DFT results

Calculations on K3FeTe2O9 (P-3m1) with r2SCAN+U yield a mean Bader charge (K) of 0.84 e, a mean Bader charge (Fe) of 2.03 e, a mean Bader charge (Te) of 3.43 e and a mean Bader charge (O) of -1.27 e. Calculations on intermetallic ScNiPtSn (F4̄3m) with r²SCAN yield a mean Bader charge (Sc) of 1.60 e, a mean Bader charge (Ni) of -0.43 e, a mean Bader charge (Pt) of -1.51 e and a mean Bader charge (Sn) of 0.34 e. With r²SCAN, we obtain for LaPdPt2Ga2 (P-3m1) a mean Bader charge (La) of 1.69 e, a mean Bader charge (Pd) of -0.27 e, a mean Bader charge (Pt) of -1.28 e and a mean Bader charge (Ga) of 0.58 e. Calculations on intermetallic Mg₆Cu₆Zn (P6/mmm) with r²SCAN yield a mean Bader charge (Mg) of 1.47 e, a mean Bader charge (Cu) of -1.34 e and a mean Bader charge (Zn) of -0.75 e.